First-principles data

According to r²SCAN ΔSCF on r²SCAN+rVV10 geometries, an Al atom (bonded to 2 C and Cl, and to F of the surface) of intact adsorbed AlMe2Cl on amorphous Al2O3 with 7.2 F atoms/nm² (coverage 0.90 per nm²) (remark: its lab check passed, but had no case like this; one small patch, and a learned potential made the glass; the surface is metastable, as it has a lower form; a bond of the surface opens) has an Al 2p3/2 chemical shift referenced to the substrate's own Al 2p3/2 line of -1.10 eV, an initial-state contribution to the Al 2p3/2 core-level shift relative to the substrate peak of -1.31 eV and a final-state term of ΔEB(Al 2p3/2) relative to the substrate peak of 0.21 eV.